DFT results

B substituting for Si at the coincidence interface of tetragonal MoSi2(110) with β-Si3N4(0001) (one solute per 0.53 nm² of interface, lattice-matched at 3:1 surface cells with a 29.9° twist, mismatch strain of 3.1% and 2.8% taken up by Si3N4) was studied in r2SCAN meta-GGA (remark: not checked against measurements; an idealized interface, with no sites tried inside the Si3N4; may not be fully relaxed; the fracture surfaces are metastable), where its fracture-surface segregation energy of a substitutional solute relative to bulk MoSi2, solute on the MoSi2 side (negative if bound) equals -0.55 eV.